At the DFT (r2SCAN) level, CrRh in Pmma shows an average Bader volume of Cr of 10.2 Å³ and an average Bader volume of Rh of 16.7 Å³.
According to DFT (r2SCAN), Ag2Zn3 in C2/m has an average Bader volume of Ag of 17.6 Å³ and an average Bader volume of Zn of 13.7 Å³.
According to DFT (r2SCAN), MgNbRuIr in F-43m has an average Bader volume of Mg of 4.8 Å³, an average Bader volume of Nb of 12.6 Å³, an average Bader volume of Ru of 19.8 Å³ and an average Bader volume of Ir of 23.7 Å³.
At the DFT (r2SCAN) level, In3CrS6 in R3 shows an average Bader volume of In of 15.6 Å³, an average Bader volume of Cr of 10.1 Å³ and an average Bader volume of S of 25.3 Å³.
According to DFT (r2SCAN), Ca2Co3Ir2B4 in Fmmm has an average Bader volume of Ca of 11.9 Å³, an average Bader volume of Co of 12.1 Å³, an average Bader volume of Ir of 17.9 Å³ and an average Bader volume of B of 9.4 Å³.
According to DFT (r2SCAN), Ba3SrNi in Pm-3m has an average Bader volume of Ba of 43.0 Å³, an average Bader volume of Sr of 80.7 Å³ and an average Bader volume of Ni of 39.7 Å³.
According to DFT (r2SCAN), Ti6Ni5Ru in C2/m has an average Bader volume of Ti of 10.1 Å³, an average Bader volume of Ni of 16.4 Å³ and an average Bader volume of Ru of 20.6 Å³.
According to DFT (r2SCAN), BaCaMg2In4 in R-3m has an average Bader volume of Ba of 32.5 Å³, an average Bader volume of Ca of 14.8 Å³, an average Bader volume of Mg of 9.5 Å³ and an average Bader volume of In of 42.5 Å³.
At the r2SCAN+rVV10 level, C12H16AuS8 in P1 shows an average Bader volume of Au of 23.7 Å³, an average Bader volume of C of 9.2 Å³, an average Bader volume of H of 6.4 Å³ and an average Bader volume of S of 24.7 Å³.
At the r2SCAN+U level, TaMoO5 in C2/c shows an average Bader volume of Ta of 9.1 Å³, an average Bader volume of Mo of 9.6 Å³ and an average Bader volume of O of 13.2 Å³.
At the DFT (r2SCAN) level, LaRh2Cu4 in I4/mmm shows an average Bader volume of La of 19.2 Å³, an average Bader volume of Rh of 17.4 Å³ and an average Bader volume of Cu of 13.1 Å³.
According to DFT (r2SCAN), AgAu3Zn2 in Cmmm has an average Bader volume of Ag of 15.5 Å³, an average Bader volume of Au of 19.8 Å³ and an average Bader volume of Zn of 11.5 Å³.
According to DFT (r2SCAN), Y3Rh2Ge4 in C2/m has an average Bader volume of Y of 15.7 Å³, an average Bader volume of Rh of 20.5 Å³ and an average Bader volume of Ge of 22.4 Å³.
According to DFT (r2SCAN), CaAs2O6 in C2/c has an average Bader volume of Ca of 12.6 Å³, an average Bader volume of As of 6.4 Å³ and an average Bader volume of O of 13.7 Å³.
According to DFT (r2SCAN), SrCa2AlO in P4/mmm has an average Bader volume of Sr of 20.1 Å³, an average Bader volume of Ca of 15.6 Å³, an average Bader volume of Al of 52.9 Å³ and an average Bader volume of O of 16.8 Å³.
According to r2SCAN+rVV10, ZrP2Se6 in R3 has an average Bader volume of Zr of 13.9 Å³, an average Bader volume of P of 14.9 Å³ and an average Bader volume of Se of 33.4 Å³.
At the DFT (r2SCAN) level, ZrPd6Pt5 in Immm shows an average Bader volume of Zr of 11.6 Å³, an average Bader volume of Pd of 14.7 Å³ and an average Bader volume of Pt of 17.1 Å³.
According to DFT (r2SCAN), Mn2Pd9Cu in P4/mmm has an average Bader volume of Mn of 10.7 Å³, an average Bader volume of Pd of 15.8 Å³ and an average Bader volume of Cu of 11.3 Å³.
At the r2SCAN+U level, terbium iron garnet (Tb3Fe5O12) shows an average Bader volume of Tb of 13.4 Å³, an average Bader volume of Fe of 8.7 Å³ and an average Bader volume of O of 13.0 Å³.
At the DFT (r2SCAN) level, La6Pd2Au in Immm shows an average Bader volume of La of 29.0 Å³, an average Bader volume of Pd of 28.3 Å³ and an average Bader volume of Au of 38.9 Å³.
According to r2SCAN+U, CsBa2Cr2F11 in I4/mmm has an average Bader volume of Cs of 36.6 Å³, an average Bader volume of Ba of 22.9 Å³, an average Bader volume of Cr of 7.4 Å³ and an average Bader volume of F of 14.9 Å³.
According to r2SCAN+U, BiCrUO6 in P-31c has an average Bader volume of Bi of 18.0 Å³, an average Bader volume of Cr of 7.8 Å³, an average Bader volume of U of 14.3 Å³ and an average Bader volume of O of 14.0 Å³.
At the r2SCAN+rVV10 level, AlTe in C2/m shows an average Bader volume of Al of 11.8 Å³ and an average Bader volume of Te of 51.9 Å³.
At the r2SCAN+rVV10 level, La2NTe in P4/nmm shows an average Bader volume of La of 22.9 Å³, an average Bader volume of N of 15.0 Å³ and an average Bader volume of Te of 44.6 Å³.
At the r2SCAN+rVV10 level, Fr2TaBr6 in Fm-3m shows an average Bader volume of Fr of 40.5 Å³, an average Bader volume of Ta of 13.5 Å³ and an average Bader volume of Br of 36.6 Å³.
At the DFT (r2SCAN) level, Ba2PdScO6 in Fm-3m shows an average Bader volume of Ba of 21.2 Å³, an average Bader volume of Pd of 10.2 Å³, an average Bader volume of Sc of 8.2 Å³ and an average Bader volume of O of 12.4 Å³.
At the r2SCAN+rVV10 level, Ta2PtSe7 in C2/m shows an average Bader volume of Pt of 17.8 Å³, an average Bader volume of Ta of 12.8 Å³ and an average Bader volume of Se of 25.8 Å³.
According to DFT (r2SCAN), NASICON-type CdZr4(PO4)6 has an average Bader volume of Cd of 16.9 Å³, an average Bader volume of Zr of 10.1 Å³, an average Bader volume of P of 2.8 Å³ and an average Bader volume of O of 16.9 Å³.
At the DFT (r2SCAN) level, Ca3Mg7Al2 in R-3m shows an average Bader volume of Ca of 17.7 Å³, an average Bader volume of Mg of 21.6 Å³ and an average Bader volume of Al of 52.7 Å³.
At the r2SCAN+rVV10 level, C10H6Cl6N2Zn in P-4b2 shows an average Bader volume of Zn of 10.0 Å³, an average Bader volume of C of 9.4 Å³, an average Bader volume of N of 12.5 Å³, an average Bader volume of H of 5.3 Å³ and an average Bader volume of Cl of 28.9 Å³.
According to DFT (r2SCAN), Y2Ru2In in Immm has an average Bader volume of Y of 16.0 Å³, an average Bader volume of Ru of 25.9 Å³ and an average Bader volume of In of 23.4 Å³.
At the DFT (r2SCAN) level, Ba2MgAg3Zn4 in P-4m2 shows an average Bader volume of Ba of 27.7 Å³, an average Bader volume of Mg of 10.0 Å³, an average Bader volume of Ag of 26.9 Å³ and an average Bader volume of Zn of 22.9 Å³.